Simulation summary

low-density amorphous structure of InGaZnO4 at 4.75 grams per cubic centimetre, In atom (bonded to 5 O; 3.93 Å from the defect) at interstitial H (charge +1; as a hydroxyl; nearest metals In at 2.7 Å, In at 2.8 Å, Zn at 2.9 Å, In at 3.2 Å and In at 3.6 Å); HSE06 on r2SCAN geometries (remark: such values missed their lab check, which had only other elements; a learned potential made the glass; includes a lasting rearrangement of the glass); ¹¹⁵In nuclear quadrupole coupling constant (C_Q): 233 MHz